Simulation summary

crystal & symmetry & functional & magnetic moment [μB per atom] \\
\hline
CsAgPuSeS2 & P21/m & r2SCAN+rVV10 & 0.67 \\
Fe$_6$MnBa$_7$F$_{34}$ & C2/m, #12 & r2SCAN+U & 0.10 \\
AuV$_2$Ti & P4$_2$/mmc, #131 & r2SCAN meta-GGA & 0.00 \\
Ni3O4 & C2/m & r2SCAN+U & 0.29 \\
Ce$_3$Li$_4$Ge$_4$ & Immm, #71 & r2SCAN meta-GGA & 0.00 \\
vanadyl difluoride & P2$_1$/c, #14 & r2SCAN+U & 0.00 \\
NiAl2Cr3S8 & R3m & r2SCAN meta-GGA & 0.00 \\
Pd$_4$RhBa$_2$Sb$_3$ & P$\bar{4}$m2, #115 & r2SCAN meta-GGA & 0.11 \\
EuRa$_2$SbO$_6$ & Fm$\bar{3}$m, #225 & r2SCAN meta-GGA & 0.60 \\
PdLa$_6$Sb$_2$ & P$\bar{6}$2m, #189 & r2SCAN+rVV10 & 0.09 \\
PdBa$_4$SBr$_2$ & P2/m, #10 & r2SCAN+rVV10 & 0.20 \\
NiCa$_2$SbO$_6$ & P2$_1$/m, #11 & r2SCAN+U & 0.10 \\
Cu$_2$LuGdGe$_2$ & P3m1, #156 & r2SCAN meta-GGA & 0.00 \\
CuGeO3 & Pbam & r2SCAN meta-GGA & 0.00 \\
CsAg2CeBr6 & #146 & r2SCAN+U & 0.10 \\
TiSnSe2 & P63/mmc & r2SCAN meta-GGA & 0.17 \\
ScNiAgF$_6$ & P$\bar{3}$1c, #163 & r2SCAN+U & 0.22 \\
AlLaCa & C2/m, #12 & r2SCAN meta-GGA & 0.00 \\
GaCuY$_4$ & C2/c, #15 & r2SCAN meta-GGA & 0.22 \\
C$_{32}$H$_{28}$CuN$_4$O$_8$ & P$\bar{1}$, #2 & r2SCAN+rVV10 & 0.01 \\
AuMnY$_2$C & P4/mmm, #123 & r2SCAN meta-GGA & 0.00 \\
Fe3GaN & Cmcm & r2SCAN meta-GGA & 0.49 \\
MgMnNi2 & P4/mmm & r2SCAN meta-GGA & 1.25 \\
ScTiSb & P4/nmm & r2SCAN meta-GGA & 0.00 \\
CuFeLa$_2$C & P4/mmm, #123 & r2SCAN meta-GGA & 0.00 \\
LaCa & Pmmn, #59 & r2SCAN meta-GGA & 0.00 \\
CaLa3Al2 & Pmc21 & r2SCAN meta-GGA & 0.05 \\
Li2Ca3PuO6 & C2/m & r2SCAN meta-GGA & 0.00 \\
Mo$_4$PaO$_{12}$ & I4/mmm, #139 & r2SCAN+U & 0.29 \\
IrCdLi$_2$F$_8$ & Cmmm, #65 & r2SCAN meta-GGA & 0.08 \\
MnAgKI$_4$ & I$\bar{4}$, #82 & r2SCAN+U+rVV10 & 0.00 \\
ScSrBaO$_4$ & I4mm, #107 & r2SCAN meta-GGA & 0.14 \\